RPBE gives the (001) face of Ac5RuS4 [I4/m] a N adsorption energy (RPBE) of -0.86 eV.
RPBE predicts that the (311) face of ScRu3Al2 [Cmmm] has a N adsorption energy (RPBE) of -0.97 eV.
RPBE gives the (001) face of LaThGeSi3 [Imm2] a N adsorption energy (RPBE) of -0.26 eV.
RPBE gives the (102) face of TaWB2 [Pmc2_1] a N adsorption energy (RPBE) of -1.21 eV.
RPBE gives HfMoC2 [P63/mmc] a N adsorption energy (RPBE) of -0.86 eV.
RPBE predicts that ZrWGe4 [P6_422] (slab: large) has a N adsorption energy (RPBE) of -0.72 eV.
RPBE gives the (201) face of Sc2MgCo2 [P4/mbm] a N adsorption energy (RPBE) of -1.45 eV.
RPBE gives the (11-20) surface of Hf2Ru5Ga2 [P3m1] a N adsorption energy (RPBE) of -0.86 eV.
RPBE predicts that the (001) surface of LiNb8O10 [Pmmm] has a N adsorption energy (RPBE) of -1.15 eV.
RPBE gives the (0001) surface of Li18BeZn5P3 [P31m] a N adsorption energy (RPBE) of -0.14 eV.
RPBE predicts that the (100) face of Nb2VO3 [P4/mmm] has a N adsorption energy (RPBE) of -1.53 eV.
RPBE gives the (0001) face of Sm2Tc3Ga [P6_3/mmc] a N adsorption energy (RPBE) of -1.14 eV, an O adsorption energy (RPBE) of -0.94 eV and a RPBE adsorption energy difference E_ads(N) − E_ads(O) of -0.20 eV.
RPBE predicts that the (110) face of Li4CaZn [Cmmm] has a N adsorption energy (RPBE) of -1.19 eV.
RPBE gives the (10-12) face of Y2HfN3 [P-3m1] a N adsorption energy (RPBE) of 0.56 eV.
RPBE predicts that YIr3B [Cm] has a N adsorption energy (RPBE) of -0.82 eV.
RPBE gives the (110) face of Li8Ga [I4/mmm] a N adsorption energy (RPBE) of -0.77 eV.
RPBE predicts that the (011) surface of Y2OsPtAl2 [Pmc21] has a N adsorption energy (RPBE) of -1.05 eV.
RPBE predicts that the (01-12) surface of YScSeS [R3m] has a N adsorption energy (RPBE) of -1.07 eV.
RPBE predicts that the (010) face of Sr3In [Pnma] has a N adsorption energy (RPBE) of -0.85 eV.
RPBE predicts that the (211) face of La4SnSb2 [I-42d] has a N adsorption energy (RPBE) of -2.27 eV.
RPBE predicts that the (001) face of Ca6NiGe5 [P2_1/m] (remark: relaxed again to a volume 9% larger than its try's) has a N adsorption energy (RPBE) of -0.14 eV.
RPBE predicts that the (010) surface of Ba7Al2Bi [Cmc21] has a N adsorption energy (RPBE) of -1.40 eV.
RPBE predicts that Sc2CSe [P63/mmc] (remark: −0.91 eV on another face) has a N adsorption energy (RPBE) of -0.59 eV.
RPBE predicts that the (111) face of fcc Fe23B6 has a N adsorption energy (RPBE) of -1.02 eV.
RPBE predicts that the (101) surface of ScFeSi [Pnma] has a N adsorption energy (RPBE) of -1.40 eV.
RPBE predicts that the (112) face of Nb2Ni5Cu [P4/mmm] (slab: large) has a N adsorption energy (RPBE) of -0.58 eV.
RPBE gives the (111) face of L12 TiRh3 a N adsorption energy (RPBE) of -0.43 eV, an O adsorption energy (RPBE) of -0.41 eV and a RPBE adsorption energy difference E_ads(N) − E_ads(O) of -0.02 eV.
RPBE predicts that the (101) face of LuCoSi [Pnma] has a N adsorption energy (RPBE) of -0.87 eV.
RPBE gives the (105) face of Fe5Al4Si [P4/mmm] a N adsorption energy (RPBE) of -0.16 eV.
RPBE gives the (01-12) face of Tb2SeS [R3m] a N adsorption energy (RPBE) of -0.82 eV.
RPBE predicts that the (100) surface of Ca4YNi8Si2 [I41/a] has a N adsorption energy (RPBE) of -1.18 eV.
RPBE predicts that the (011) surface of La2OsPtAl2 [Pmc21] has a N adsorption energy (RPBE) of -0.96 eV.